Simulation summary

Calculations on tetragonal Sr3Lu2O5Cl2 (I4/mmm, No. 139) with DFT-r2SCAN yield a ΔH_f of -3.3 eV/atom. Calculations on quaternary Heusler VMnCoAl with DFT-r2SCAN yield a ΔH_f of -0.3 eV/atom. Calculations on rhombohedral holmium oxychloride (HoOCl) (R-3m, No. 166) with r2SCAN+rVV10 yield a ΔH_f of -3.6 eV/atom. Experimentally, HoOCl (P4/nmm) has a formation enthalpy of -239.2 kcal/mol (298 K). Calculations on Sc5Ni4Sb5 (I-4) with DFT-PBE yield a ΔH_f of -0.9 eV/atom. Calculations on rhombohedral uranyl fluoride (UO2F2) (R-3m, No. 166) with r2SCAN+D4 yield a ΔH_f of -3.5 eV/atom. In experiments on UO2F2 (R-3m), the formation enthalpy is -1653.5 kJ/mol (single crystal, 298.15 K, solution calorimetry). Calculations on tetragonal LaNiO2 (P4/mmm, No. 123) with DFT-r2SCAN yield a ΔH_f of -2.5 eV/atom. With DFT-r2SCAN, we obtain for tetragonal LiMn2F6 (P4_2nm, No. 102) a ΔH_f of -2.9 eV/atom. With r2SCAN+rVV10, we obtain for monoclinic TlFe2VS4 (Cm, No. 8) a ΔH_f of -0.7 eV/atom. With HSEsol, we obtain for rhombohedral K3Au3Sb2 (R-3m, No. 166) a ΔH_f of -0.5 eV/atom. With r2SCAN+U, we obtain for Na4NiSbO6 (C2) a ΔH_f of -1.7 eV/atom. With DFT-r2SCAN, we obtain for Co4Si (R-3m) a ΔH_f of -0.2 eV/atom. With DFT-r2SCAN, we obtain for hexagonal LuScCu2Si2 (P-6m2, No. 187) a ΔH_f of -0.7 eV/atom. With DFT-HSE06, we obtain for cubic Ba2NiUO6 (Fm-3m, No. 225) a ΔH_f of -2.9 eV/atom. With DFT-r2SCAN, we obtain for Li2Cu2O3 (Immm) a ΔH_f of -1.3 eV/atom. With optB86b-vdW, we obtain for 2H-tantalum diselenide a ΔH_f of -0.8 eV/atom. Calculations on monoclinic LiUNbO6 (P2_1/c, No. 14) with DFT-r2SCAN yield a ΔH_f of -3.0 eV/atom. With DFT-r2SCAN, we obtain for monoclinic CsMoF4 (C2, No. 5) a ΔH_f of -2.8 eV/atom. With DFT-r2SCAN, we obtain for tetragonal CsCeNb2O7 (P4/mmm, No. 123) a ΔH_f of -3.1 eV/atom. Calculations on triclinic Hg2AlBr4 (P-1, No. 2) with r2SCAN+rVV10 yield a ΔH_f of -0.9 eV/atom. With r2SCAN+rVV10, we obtain for trigonal Li2ZrI6 (P-31m, No. 162) a ΔH_f of -1.2 eV/atom. With r2SCAN+U, we obtain for rhombohedral Rb2Mn2O3(TeO3)2 (R3m, No. 160) a ΔH_f of -1.6 eV/atom. Calculations on vimsite (CaH4B2O6) with r2SCAN+rVV10 yield a ΔH_f of -2.1 eV/atom. With r2SCAN+U+rVV10, we obtain for monoclinic TlMnO2 (C2/m, No. 12) a ΔH_f of -1.5 eV/atom. With r2SCAN+rVV10, we obtain for Nb3O5Cl5 (P1) (no spin) a ΔH_f of -2.2 eV/atom. Calculations on rhombohedral Cs2LiAlF6 (R-3m, No. 166) with DFT-r2SCAN yield a ΔH_f of -3.4 eV/atom. With DFT-r2SCAN, we obtain for EuReB4 (Cmmm) a ΔH_f of -0.5 eV/atom. Calculations on monoclinic Y8Th3Co6Cd2 (Cm, No. 8) with DFT-PBE yield a ΔH_f of -0.2 eV/atom. Calculations on rhombohedral NiWF6 (R-3, No. 148) with r2SCAN+U yield a ΔH_f of -2.6 eV/atom. Calculations on RbPt2S3 (R-3m) with r2SCAN+rVV10 yield a ΔH_f of -0.8 eV/atom. Calculations on triclinic Fe3Cr2O6 (P-1, No. 2) with r2SCAN+U yield a ΔH_f of -1.8 eV/atom. With r2SCAN+rVV10, we obtain for monoclinic Na2ZrGeSe4 (C2/c, No. 15) a ΔH_f of -1.2 eV/atom. With DFT-PBE, we obtain for trigonal cesium hexafluorohafnate (Cs2HfF6) (P-3m1, No. 164) a ΔH_f of -3.4 eV/atom.